DFT results

Crystal; Symmetry; Functional; m_e* [m0]
Cd6ZnHgSe8; P1; r²SCAN; 0.08